Simulation summary

MgHg2Pb2S5 in Imm2 by r²SCAN → ΔEf -0.58 eV/atom
PN₂F₅ in No. 71 by HSE06+D3(BJ) → ΔEf -1.95 eV/atom
Pb₃Hg₅S₆Se₂ in No. 156 by r²SCAN → ΔEf -0.31 eV/atom
V₄S₃O₃ in No. 5 by DFT-LDA (remark: doubtful: it includes the strain energy of another functional's geometry) → ΔEf -1.57 eV/atom
PoAlGaTe4 in I-4 by BLYP (remark: doubtful: it includes the strain energy of another functional's geometry) → ΔEf -0.33 eV/atom
NaPtAgGe2 in I-4m2 by SevenNet-0 (machine-learned potential) → ΔEf -0.25 eV/atom
Rh2CuGa in Fm-3m by vdW-DF-cx (remark: doubtful: it includes the strain energy of another functional's geometry) → ΔEf -0.35 eV/atom
In₅AlP₄As₂ in No. 156 by GGA-PBEsol → ΔEf -0.23 eV/atom
LuTaP2 in P63/mmc by r²SCAN → ΔEf -1.24 eV/atom
MnGa2Al6 in P-62m by PET-OMat-S (machine-learned potential) → ΔEf -0.09 eV/atom
HgPbSe₂ in No. 26 by GGA-PBEsol → ΔEf -0.25 eV/atom
PdPtAu2Cu2In2 in C222 by WC (remark: doubtful: it includes the strain energy of another functional's geometry) → ΔEf -0.21 eV/atom
ZnInGa₃ in No. 8 by PET-OMAD-S (machine-learned potential) → ΔEf 0.02 eV/atom
YSc₂GaC in No. 123 by SevenNet-l3i5 (machine-learned potential) → ΔEf -0.63 eV/atom
KCs₂F₃ in No. 139 by HSE → ΔEf -2.44 eV/atom
GaAl4Sb5 in I-4m2 by r²SCAN → ΔEf -0.26 eV/atom
Te4O4Se3S in Cm by rVV10 → ΔEf -0.49 eV/atom
Ge₃Si₂C in No. 156 by r²SCAN+SOC → ΔEf 0.34 eV/atom
InGa6P4Sb3 in Cm by DFT-LDA (remark: doubtful: it includes the strain energy of another functional's geometry) → ΔEf -0.20 eV/atom
Ca2PtSe in R-3m by GGA-PBEsol → ΔEf -1.24 eV/atom
NbTiSi₂ in No. 38 by SG4 → ΔEf -0.82 eV/atom
BaMg₂Zn₂ in No. 12 by LAK (remark: doubtful: it includes the strain energy of another functional's geometry) → ΔEf -0.09 eV/atom
BaSr5Se2Te4 in C2/m by GGA-PBEsol → ΔEf -1.84 eV/atom
Nb3SnS8 in P-3m1 by r²SCAN+D3(BJ) → ΔEf -1.02 eV/atom